Simulation summary

Within r2SCAN molecular dynamics, one impact of a neutral 25 eV H atom on fluorinated (1̄11) facet of m-HfO₂ carrying 18.3 F per nm² (incident along the normal, aimed at a point 0.1 Å from the highest Hf atom, on a line that passes 0.54 Å from F 1.8 Å above the top and 0.10 Å from Hf at the top, slab at 0 K, depths below the host's highest atom, negative above it) (remark: one trajectory, not a mean) is found to have a kinetic energy (KE) of the substrate atoms at a simulation time of 0.1 fs of 0.00 eV, a kinetic energy (KE) of the substrate atoms at a simulation time of 1 fs of 0.00 eV, a kinetic energy (KE) of the substrate atoms at a simulation time of 2 fs of 0.00 eV, a kinetic energy (KE) of the substrate atoms at a simulation time of 2.9 fs of 0.00 eV, a kinetic energy (KE) of the substrate atoms at a simulation time of 3.9 fs of 0.12 eV and a kinetic energy (KE) of the substrate atoms at a simulation time of 4.9 fs of 0.66 eV.

Within r2SCAN molecular dynamics, one impact of a neutral 25 eV H atom on bare W(110) surface (θi = 0° from the normal, aim point 0.1 Å off the topmost W, impact parameter b = 0.10 Å (top W) and 1.48 Å (W, 2.1 Å deep), T_slab = 0 K, depth = 0 at the topmost host atom, positive downward) (remark: one trajectory, not a mean; leaves out the loss to the electrons, which may be larger) is found to have a kinetic energy (KE) of the substrate atoms at a simulation time of 0.1 fs of 0.00 eV, a kinetic energy (KE) of the substrate atoms at a simulation time of 1 fs of 0.00 eV, a kinetic energy (KE) of the substrate atoms at a simulation time of 1.9 fs of 0.00 eV, a kinetic energy (KE) of the substrate atoms at a simulation time of 2.8 fs of 0.01 eV, a kinetic energy (KE) of the substrate atoms at a simulation time of 3.4 fs of 0.11 eV and a kinetic energy (KE) of the substrate atoms at a simulation time of 4.4 fs of 0.49 eV.

One impact of a neutral 14 eV Ar atom on (0001) surface of graphite (impact at 45° to the surface normal on a slab at 0 K, incoming line at perpendicular distances of 1.47 and 0.92 Å from two uppermost C atoms, depth positive below the highest host atom and negative above) was studied in r2SCAN molecular dynamics (remark: one trajectory, not a mean), where its kinetic energy (KE) of the substrate atoms at a simulation time of 58.3 fs equals 3.24 eV, its kinetic energy (KE) of the substrate atoms at a simulation time of 70.5 fs equals 3.70 eV, its kinetic energy (KE) of the substrate atoms at a simulation time of 82.5 fs equals 3.40 eV, its kinetic energy (KE) of the substrate atoms at a simulation time of 94.5 fs equals 3.83 eV, its kinetic energy (KE) of the substrate atoms at a simulation time of 106.4 fs equals 3.25 eV and its kinetic energy (KE) of the substrate atoms at a simulation time of 147.2 fs equals 3.44 eV.

One impact of a neutral 25 eV Ar atom on amorphous SiO2 with 1.4 free OH per nm² (incident along the normal, on a line that passes 1.52 Å from O 3.6 Å below the top and 1.12 Å from O 6.3 Å below the top, slab at 0 K, depths below the host's highest atom, negative above it) was studied in r2SCAN molecular dynamics (remark: the total energy wasn't well conserved; one trajectory, not a mean; a learned potential made the glass), where its kinetic energy (KE) of the substrate atoms at a simulation time of 1.2 fs equals 0.00 eV, its kinetic energy (KE) of the substrate atoms at a simulation time of 7.1 fs equals 0.00 eV, its kinetic energy (KE) of the substrate atoms at a simulation time of 13 fs equals 0.01 eV, its kinetic energy (KE) of the substrate atoms at a simulation time of 19 fs equals 0.01 eV, its kinetic energy (KE) of the substrate atoms at a simulation time of 24.9 fs equals 0.03 eV and its kinetic energy (KE) of the substrate atoms at a simulation time of 31 fs equals 0.18 eV.

Within r2SCAN molecular dynamics, one impact of a neutral 50 eV Ar atom on Si(100)-(2×1), with one Cl on each dimer atom (incident at 75° from the normal, on a line that passes 1.52 Å from Cl 1.9 Å above the top and 0.90 Å from Cl 1.9 Å above the top, slab at 0 K, depths below the host's highest atom, negative above it) (remark: one trajectory, not a mean) is found to have a kinetic energy (KE) of the substrate atoms at a simulation time of 0.8 fs of 0.00 eV, a kinetic energy (KE) of the substrate atoms at a simulation time of 5 fs of 0.00 eV, a kinetic energy (KE) of the substrate atoms at a simulation time of 9.2 fs of 0.00 eV, a kinetic energy (KE) of the substrate atoms at a simulation time of 13.4 fs of 0.00 eV, a kinetic energy (KE) of the substrate atoms at a simulation time of 17.6 fs of 0.00 eV and a kinetic energy (KE) of the substrate atoms at a simulation time of 21.7 fs of 0.00 eV.

Within r2SCAN molecular dynamics, one impact of a neutral 25 eV Ar atom on restructured a-Si₃N₄ with NH₂ and NH (normal incidence, impact parameters 1.12 Å to N (4.2 Å deep) and 0.41 Å to Si (5.2 Å deep), slab at 0 K, depth measured from the topmost host atom, positive inward) (remark: the total energy wasn't well conserved; one trajectory, not a mean; a learned potential made the glass) is found to have a kinetic energy (KE) of the substrate atoms at a simulation time of 274.4 fs of 5.29 eV.

Within r2SCAN molecular dynamics, one impact of a neutral 25 eV Ar atom on clean Ge(100) (p(2×2), buckled dimers) (incident along the normal, on a line that passes 0.78 Å from Ge 3.0 Å below the top and 1.28 Å from Ge 4.4 Å below the top, slab at 0 K, depths below the host's highest atom, negative above it) (remark: one trajectory, not a mean) is found to have a kinetic energy (KE) of the substrate atoms at a simulation time of 39.1 fs of 1.75 eV, a kinetic energy (KE) of the substrate atoms at a simulation time of 40.9 fs of 2.78 eV, a kinetic energy (KE) of the substrate atoms at a simulation time of 58.5 fs of 6.25 eV, a kinetic energy (KE) of the substrate atoms at a simulation time of 102.2 fs of 9.11 eV, a kinetic energy (KE) of the substrate atoms at a simulation time of 138.3 fs of 6.04 eV and a kinetic energy (KE) of the substrate atoms at a simulation time of 161.5 fs of 4.24 eV.

Within r2SCAN molecular dynamics, one impact of a neutral 14.3 eV Xe atom on bare Pt(111) surface (impact at 45° to the surface normal on a slab at 0 K, incoming line at perpendicular distances of 1.09 and 1.00 Å from two uppermost Pt atoms, depth positive below the highest host atom and negative above) (remark: one trajectory, not a mean) is found to have a kinetic energy (KE) of the substrate atoms at a simulation time of 87.7 fs of 2.10 eV, a kinetic energy (KE) of the substrate atoms at a simulation time of 96.1 fs of 4.56 eV, a kinetic energy (KE) of the substrate atoms at a simulation time of 137.8 fs of 3.36 eV, a kinetic energy (KE) of the substrate atoms at a simulation time of 177.6 fs of 2.71 eV, a kinetic energy (KE) of the substrate atoms at a simulation time of 236.9 fs of 2.38 eV and a kinetic energy (KE) of the substrate atoms at a simulation time of 276.5 fs of 2.07 eV.

Within r2SCAN molecular dynamics, one impact of a neutral 25 eV He atom on monolayer MoS₂ (incident along the normal, aimed at a point 0.1 Å from the highest Mo atom, on a line that passes 1.77 Å from S at the top and 1.80 Å from S at the top, slab at 0 K, depths below the host's highest atom, negative above it) (remark: one trajectory, not a mean) is found to have a kinetic energy (KE) of the substrate atoms at a simulation time of 12.5 fs of 2.93 eV, a kinetic energy (KE) of the substrate atoms at a simulation time of 14.9 fs of 3.29 eV, a kinetic energy (KE) of the substrate atoms at a simulation time of 17.1 fs of 3.21 eV, a kinetic energy (KE) of the substrate atoms at a simulation time of 19.1 fs of 2.95 eV, a kinetic energy (KE) of the substrate atoms at a simulation time of 21.2 fs of 2.63 eV and a kinetic energy (KE) of the substrate atoms at a simulation time of 64.7 fs of 1.90 eV.

One impact of a neutral 5 eV F atom on bare Cu(111) surface (θi = 0° from the normal, aim point 0.1 Å off the topmost Cu, impact parameter b = 0.10 Å (top Cu) and 1.36 Å (Cu, 2.1 Å deep), T_slab = 0 K, depth = 0 at the topmost host atom, positive downward) was studied in r2SCAN molecular dynamics (remark: the total energy wasn't well conserved; one trajectory, not a mean), where its kinetic energy (KE) of the substrate atoms at a simulation time of 1.1 fs equals 0.00 eV, its kinetic energy (KE) of the substrate atoms at a simulation time of 8.4 fs equals 0.01 eV, its kinetic energy (KE) of the substrate atoms at a simulation time of 15.2 fs equals 0.00 eV, its kinetic energy (KE) of the substrate atoms at a simulation time of 20.1 fs equals 1.30 eV, its kinetic energy (KE) of the substrate atoms at a simulation time of 29.2 fs equals 4.90 eV and its kinetic energy (KE) of the substrate atoms at a simulation time of 40.9 fs equals 2.53 eV.

One impact of a neutral 25 eV Ar atom on chlorine-terminated Si₀.₅Ge₀.₅ (100) in the 2×1 reconstruction with singly capped dimer atoms (normally incident, aimed 1.58 Å from Cl at height 1.9 Å and 1.82 Å from Si at depth 2.5 Å, substrate temperature 0 K, depths relative to the highest substrate atom, negative above it) was studied in r2SCAN molecular dynamics (remark: the total energy wasn't well conserved; one trajectory, not a mean), where its kinetic energy (KE) of the substrate atoms at a simulation time of 1.2 fs equals 0.00 eV, its kinetic energy (KE) of the substrate atoms at a simulation time of 7.1 fs equals 0.00 eV, its kinetic energy (KE) of the substrate atoms at a simulation time of 13 fs equals 0.01 eV, its kinetic energy (KE) of the substrate atoms at a simulation time of 19.1 fs equals 0.15 eV, its kinetic energy (KE) of the substrate atoms at a simulation time of 24.4 fs equals 1.01 eV and its kinetic energy (KE) of the substrate atoms at a simulation time of 25.8 fs equals 1.46 eV.

One impact of a neutral 15 eV Ar atom on bare Ru(0001) surface (θi = 0° from the normal, aim point 0.1 Å off the topmost Ru, impact parameter b = 0.10 Å (top Ru) and 1.48 Å (Ru, 2.0 Å deep), T_slab = 0 K, depth = 0 at the topmost host atom, positive downward) was studied in r2SCAN molecular dynamics (remark: one trajectory, not a mean), where its kinetic energy (KE) of the substrate atoms at a simulation time of 1.3 fs equals 0.00 eV, its kinetic energy (KE) of the substrate atoms at a simulation time of 8.9 fs equals 0.00 eV, its kinetic energy (KE) of the substrate atoms at a simulation time of 16.6 fs equals 0.00 eV, its kinetic energy (KE) of the substrate atoms at a simulation time of 24.3 fs equals 0.00 eV, its kinetic energy (KE) of the substrate atoms at a simulation time of 34.9 fs equals 2.50 eV and its kinetic energy (KE) of the substrate atoms at a simulation time of 54.8 fs equals 4.88 eV.